Simulation summary

Ga2BP3 (space group Cm) | PET-OMat-S (machine-learned potential) | cell volume per atom 17.4 Å3/atom